Calculated properties

the gas-phase protolysis NbCp(CO)4 + HCl → NbCl(CO)4 + CpH was studied in transition-state theory with Eckart tunneling on PBE0-D3(BJ)//ωB97X-D3(BJ) (remark: the same calculation in ωB97M-V missed its lab check on rates; a lower saddle may exist), where its log10 of the high-pressure-limit rate constant (cm³ molecule⁻¹ s⁻¹) at 100 °C equals -33.1, its log10 of the high-pressure-limit rate constant (cm³ molecule⁻¹ s⁻¹) at 200 °C equals -28.9, its log10 of the high-pressure-limit rate constant (cm³ molecule⁻¹ s⁻¹) at 300 °C equals -26.2 and its log10 of the high-pressure-limit rate constant (cm³ molecule⁻¹ s⁻¹) at 400 °C equals -24.2. In(CH$_3$)$_3$ + H$_2$O$_2$ → In(CH$_3$)$_2$(OOH) + CH$_4$ (gas-phase protonolysis) was studied in transition-state theory with Eckart tunneling on ωB97M-V//ωB97X-D3(BJ) (remark: this method missed its lab check on rates), where its log10 of the high-pressure-limit rate constant (cm³ molecule⁻¹ s⁻¹) at 100 °C equals -18.2, its log10 of the high-pressure-limit rate constant (cm³ molecule⁻¹ s⁻¹) at 200 °C equals -17.3, its log10 of the high-pressure-limit rate constant (cm³ molecule⁻¹ s⁻¹) at 300 °C equals -16.7 and its log10 of the high-pressure-limit rate constant (cm³ molecule⁻¹ s⁻¹) at 400 °C equals -16.3. In(CH$_3$)F$_2$ + HF → InF$_3$ + CH$_4$ (gas-phase protonolysis) was studied in transition-state theory with Eckart tunneling on ωB97M-V//ωB97X-D3(BJ) (remark: this method missed its lab check on rates), where its log10 of the high-pressure-limit rate constant (cm³ molecule⁻¹ s⁻¹) at 100 °C equals -21.4, its log10 of the high-pressure-limit rate constant (cm³ molecule⁻¹ s⁻¹) at 200 °C equals -19.7, its log10 of the high-pressure-limit rate constant (cm³ molecule⁻¹ s⁻¹) at 300 °C equals -18.5 and its log10 of the high-pressure-limit rate constant (cm³ molecule⁻¹ s⁻¹) at 400 °C equals -17.7. Within transition-state theory with Eckart tunneling on PW6B95-D3(BJ)//ωB97X-D3(BJ), the vapor-phase ligand metathesis of Ti(CH$_3$)Cl$_3$ with Zn(C$_2$H$_5$)$_2$ giving Ti(C$_2$H$_5$)(CH$_3$)Cl$_2$ and Zn(C$_2$H$_5$)Cl (remark: not checked against measurements; part of the path wasn't followed, so the barrier may be higher; overstated, as the saddle lies below the reactants) is found to have a log10 of the high-pressure-limit rate constant (cm³ molecule⁻¹ s⁻¹) at 100 °C of -15.8, a log10 of the high-pressure-limit rate constant (cm³ molecule⁻¹ s⁻¹) at 200 °C of -15.9, a log10 of the high-pressure-limit rate constant (cm³ molecule⁻¹ s⁻¹) at 300 °C of -15.9 and a log10 of the high-pressure-limit rate constant (cm³ molecule⁻¹ s⁻¹) at 400 °C of -15.9. SiF(CH$_3$)$_3$ + HF → SiF$_2$(CH$_3$)$_2$ + CH$_4$ (gas-phase protonolysis) was studied in transition-state theory with Eckart tunneling on PW6B95-D3(BJ)//ωB97X-D3(BJ) (remark: the same calculation in ωB97M-V missed its lab check on rates), where its log10 of the high-pressure-limit rate constant (cm³ molecule⁻¹ s⁻¹) at 100 °C equals -30.2, its log10 of the high-pressure-limit rate constant (cm³ molecule⁻¹ s⁻¹) at 200 °C equals -26.7, its log10 of the high-pressure-limit rate constant (cm³ molecule⁻¹ s⁻¹) at 300 °C equals -24.3 and its log10 of the high-pressure-limit rate constant (cm³ molecule⁻¹ s⁻¹) at 400 °C equals -22.6. the gas-phase ligand exchange SiF4 + Si(CH3)3(N(CH3)2) → SiF3N(CH3)2 + SiF(CH3)3 was studied in transition-state theory with Eckart tunneling on r2SCAN-D4//ωB97X-D3(BJ) (remark: not checked against measurements), where its log10 of the high-pressure-limit rate constant (cm³ molecule⁻¹ s⁻¹) at 100 °C equals -24.8, its log10 of the high-pressure-limit rate constant (cm³ molecule⁻¹ s⁻¹) at 200 °C equals -23.0, its log10 of the high-pressure-limit rate constant (cm³ molecule⁻¹ s⁻¹) at 300 °C equals -21.7 and its log10 of the high-pressure-limit rate constant (cm³ molecule⁻¹ s⁻¹) at 400 °C equals -20.8. the gas-phase protolysis Ir(acac)3 + CH3OH → Ir(CH3O)(acac)2 + Hacac (Hacac: acetylacetone (enol), acac: acetylacetonate) was studied in transition-state theory with Eckart tunneling on r2SCAN-D4//ωB97X-D3(BJ) (remark: the same calculation in ωB97M-V missed its lab check on rates; in ωB97M-V at 300 °C it's limited by the products' separation, so only an upper bound), where its log10 of the high-pressure-limit rate constant (cm³ molecule⁻¹ s⁻¹) at 100 °C equals -29.5, its log10 of the high-pressure-limit rate constant (cm³ molecule⁻¹ s⁻¹) at 200 °C equals -24.6, its log10 of the high-pressure-limit rate constant (cm³ molecule⁻¹ s⁻¹) at 300 °C equals -21.9 and its log10 of the high-pressure-limit rate constant (cm³ molecule⁻¹ s⁻¹) at 400 °C equals -20.5. the gas-phase abstraction Ti(CH3)2Cp2 + Cl → Ti(CH2)(CH3)Cp2 + HCl was studied in transition-state theory with Eckart tunneling on PW6B95-D3(BJ)//ωB97X-D3(BJ) (remark: not checked against measurements; in ωB97M-V at 300 °C it's limited by collisions, so only an upper bound; overstated, as the saddle lies below the reactants), where its log10 of the high-pressure-limit rate constant (cm³ molecule⁻¹ s⁻¹) at 100 °C equals -9.4, its log10 of the high-pressure-limit rate constant (cm³ molecule⁻¹ s⁻¹) at 200 °C equals -9.3, its log10 of the high-pressure-limit rate constant (cm³ molecule⁻¹ s⁻¹) at 300 °C equals -9.3 and its log10 of the high-pressure-limit rate constant (cm³ molecule⁻¹ s⁻¹) at 400 °C equals -9.3. Within transition-state theory with Eckart tunneling on PW6B95-D3(BJ)//ωB97X-D3(BJ), the gas-phase protolysis TaH2Cp2Cl + HCl → TaHCp2Cl2 + H2 (remark: the same calculation in ωB97M-V missed its lab check on rates) is found to have a log10 of the high-pressure-limit rate constant (cm³ molecule⁻¹ s⁻¹) at 100 °C of -20.3, a log10 of the high-pressure-limit rate constant (cm³ molecule⁻¹ s⁻¹) at 200 °C of -18.8, a log10 of the high-pressure-limit rate constant (cm³ molecule⁻¹ s⁻¹) at 300 °C of -17.8 and a log10 of the high-pressure-limit rate constant (cm³ molecule⁻¹ s⁻¹) at 400 °C of -17.1. Within transition-state theory with Eckart tunneling on r2SCAN-D4//ωB97X-D3(BJ), the gas-phase protolysis Al(N(CH3)2)3 + PH3 → Al(N(CH3)2)2(PH2) + HN(CH3)2 (remark: the same calculation in ωB97M-V missed its lab check on rates) is found to have a log10 of the high-pressure-limit rate constant (cm³ molecule⁻¹ s⁻¹) at 100 °C of -19.2, a log10 of the high-pressure-limit rate constant (cm³ molecule⁻¹ s⁻¹) at 200 °C of -17.9, a log10 of the high-pressure-limit rate constant (cm³ molecule⁻¹ s⁻¹) at 300 °C of -17.0 and a log10 of the high-pressure-limit rate constant (cm³ molecule⁻¹ s⁻¹) at 400 °C of -16.4. the oxidative addition RhCl3(g) + Cl2(g) → RhCl5(g) was studied in transition-state theory with Eckart tunneling on PW6B95-D3(BJ)//ωB97X-D3(BJ) (remark: the same calculation in ωB97M-V missed its lab check on rates; a ground state's spin is unsure; part of the path wasn't followed, so the barrier may be higher; needs a change of spin, so may be far slower; another path, which needs no crossing of spins, may set the rate; may be far slower at low pressure), where its common logarithm of the limiting high-pressure second-order rate constant in cm³/(molecule·s) at 100 °C via the triplet pathway equals -15.9, its common logarithm of the limiting high-pressure second-order rate constant in cm³/(molecule·s) at 200 °C via the triplet pathway equals -15.3, its common logarithm of the limiting high-pressure second-order rate constant in cm³/(molecule·s) at 300 °C via the triplet pathway equals -14.9 and its common logarithm of the limiting high-pressure second-order rate constant in cm³/(molecule·s) at 400 °C via the triplet pathway equals -14.6. IrF$_5$I + HI → IrF$_4$I$_2$ + HF (gas-phase protonolysis) was studied in transition-state theory with Eckart tunneling on ωB97M-V//ωB97X-D3(BJ) (remark: this method missed its lab check on rates; overstated, as the saddle lies below the reactants; another path may be far faster; strong spin-orbit coupling is left out), where its log10 of the high-pressure-limit rate constant (cm³ molecule⁻¹ s⁻¹) at 100 °C equals -11.8, its log10 of the high-pressure-limit rate constant (cm³ molecule⁻¹ s⁻¹) at 200 °C equals -12.0, its log10 of the high-pressure-limit rate constant (cm³ molecule⁻¹ s⁻¹) at 300 °C equals -12.1 and its log10 of the high-pressure-limit rate constant (cm³ molecule⁻¹ s⁻¹) at 400 °C equals -12.1.